DFT results

Compound & Space group & System & Theory & Result & measured \\
\hline
Nb3Ru4Mo & #123 & lattice parameters set to Nb3W4Mo values & r2SCAN & density of states within about 0.2 eV of the Fermi level 1.511 states/eV per atom & - \\
Sc2RuP & #38 & - & LDA (VWN) & density of states within about 0.2 eV of the Fermi level 0.620 states/eV per atom; mean Fermi velocity 3.080 10⁵ m/s & - \\
ZrTiSi & P-62m & - & PBEsol & density of states within about 0.2 eV of the Fermi level 0.672 states/eV per atom; shear modulus (Hill average) 88.31 GPa; Young's modulus (Hill average) 220.6 GPa; elastic constant C11 266.2 GPa; elastic constant C12 76.79 GPa; elastic constant C13 108.7 GPa & - \\
BaHfRuAs2 & I-4m2 & on the lattice of BaTaRuAs2 & SCAN & density of states within about 0.2 eV of the Fermi level 0.479 states/eV per atom & - \\
Hf2Ta2Al3 & #191 & - & mBEEF & density of states within about 0.2 eV of the Fermi level 0.664 states/eV per atom & - \\
WTi4C5 & #187 & - & mBEEF & density of states within about 0.2 eV of the Fermi level 0.391 states/eV per atom & - \\
MgAuIn & #216 & - & r2SCAN & density of states within about 0.2 eV of the Fermi level 0.378 states/eV per atom; mean Fermi velocity 11.16 10⁵ m/s; shear modulus (Hill average) 22.64 GPa; Young's modulus (Hill average) 61.65 GPa; elastic constant C11 102.5 GPa; elastic constant C12 60.16 GPa & - \\
CaRu2BGe2 & #123 & - & SOGGA & density of states within about 0.2 eV of the Fermi level 0.359 states/eV per atom & - \\
Ca3GaO & #221 & biaxially strained by +1.6% in the (001) plane, cell otherwise fixed & HSE06 & density of states within about 0.2 eV of the Fermi level 0.512 states/eV per atom; energy relative to the unstrained cell 4.512 meV/atom; mean in-plane stress, positive in tension 1.943 GPa & - \\
Ga2AlPN2 & Imm2 & - & PBEsol & density of states within about 0.2 eV of the Fermi level 0.056 states/eV per atom; shear modulus (Hill average) 72.53 GPa; Young's modulus (Hill average) 185.5 GPa; Poisson's ratio (Hill average) 0.279; Vickers hardness (empirical estimate) 10.95 GPa; longitudinal speed of sound in a polycrystal 7.220 km/s & - \\
BaCdPb & P63/mmc & - & mBEEF & density of states within about 0.2 eV of the Fermi level 0.077 states/eV per atom & - \\
W3Si2 & P4/mbm & - & PBEsol & density of states within about 0.2 eV of the Fermi level 0.497 states/eV per atom & - \\
Au5Sn & R32 & at 5 GPa & rev-vdW-DF2 & density of states within about 0.2 eV of the Fermi level 0.273 states/eV per atom & - \\
W4TiN5 & #187 & - & PBEsol & density of states within about 0.2 eV of the Fermi level 0.379 states/eV per atom; shear modulus (Hill average) 200.0 GPa; Young's modulus (Hill average) 510.3 GPa; elastic constant C11 672.8 GPa; elastic constant C12 194.1 GPa; elastic constant C13 233.3 GPa & - \\
Sn2S2SeTe & P3m1 & - & vdW-DF-cx & density of states within about 0.2 eV of the Fermi level 0.248 states/eV per atom & - \\
MgAgBi & #186 & - & r2SCAN & density of states within about 0.2 eV of the Fermi level 0.197 states/eV per atom; shear modulus (Hill average) 9.96 GPa; Young's modulus (Hill average) 28.10 GPa; elastic constant C11 73.03 GPa; elastic constant C12 55.87 GPa; elastic constant C13 32.87 GPa & - \\
PdPt2As2 & #166 & lattice parameters set to PdPt2Sb2 values & TPSS & density of states within about 0.2 eV of the Fermi level 0.447 states/eV per atom & - \\
MgMo2Au3 & P4/mmm & on the lattice of MgMo2Rh3 & optB88-vdW & density of states within about 0.2 eV of the Fermi level 0.697 states/eV per atom & - \\
Sc3Mo & #71 & - & PBEsol & density of states within about 0.2 eV of the Fermi level 1.135 states/eV per atom; mean Fermi velocity 2.317 10⁵ m/s & - \\
Ag3Al5 & #35 & - & SOGGA & density of states within about 0.2 eV of the Fermi level 0.359 states/eV per atom & - \\
WAl & Fd-3m & - & r2SCAN+D3(BJ)-ATM & density of states within about 0.2 eV of the Fermi level 0.190 states/eV per atom; mean Fermi velocity 4.518 10⁵ m/s & - \\
Nb2Ga & #139 & - & PBEsol & density of states within about 0.2 eV of the Fermi level 0.974 states/eV per atom; mean Fermi velocity 2.923 10⁵ m/s & - \\
TaRu & P4/nmm & - & r2SCAN & density of states within about 0.2 eV of the Fermi level 0.764 states/eV per atom; mean Fermi velocity 3.628 10⁵ m/s; Drude plasma energy (mean over directions) 4.824 eV; Drude plasma energy (in the basal plane) 5.358 eV; Drude plasma energy (along c) 3.522 eV; resistivity times mean free path, ρλ (mean over directions) 10.25 10⁻¹⁶ Ω m² & - \\
Sc2HfSnC & P4/mmm & - & LDA & density of states within about 0.2 eV of the Fermi level 0.500 states/eV per atom & - \\
La2ZnAgGe2 & #187 & - & vdW-DF-cx & density of states within about 0.2 eV of the Fermi level 0.875 states/eV per atom & - \\
Ag3Pt4Zn & I4/mmm & on the lattice of Mg3Pt4Zn & LDA & density of states within about 0.2 eV of the Fermi level 0.518 states/eV per atom & - \\
AuAg & #141 & - & PBEsol+D3(BJ) & density of states within about 0.2 eV of the Fermi level 0.271 states/eV per atom; mean Fermi velocity 11.99 10⁵ m/s & - \\
Fe3Ni2 & #12 & - & PBEsol+SOC & density of states within about 0.2 eV of the Fermi level 1.143 states/eV per atom; largest spin moment on one atom 2.503 μB; largest orbital moment on one atom, in size 0.049 μB & Fe0.6Ni0.4 (alloy, Fm-3m): ordered moment 2.44 μB (polycrystal, for Fe, 298 K, disordered, neutron scattering) \\
SrGa2B2N & I4/mmm & - & AM05 & density of states within about 0.2 eV of the Fermi level 0.203 states/eV per atom & - \\
YRh & #221 & lattice parameters set to ScRh values & LDA+SOC & density of states within about 0.2 eV of the Fermi level 0.506 states/eV per atom; mean Fermi velocity 4.916 10⁵ m/s & - \\
Al8Ge & I4/mmm & - & AM05 & density of states within about 0.2 eV of the Fermi level 0.400 states/eV per atom & - \\
Nb2Pt & #140 & P = 3 GPa & PBEsol & density of states within about 0.2 eV of the Fermi level 0.948 states/eV per atom & - \\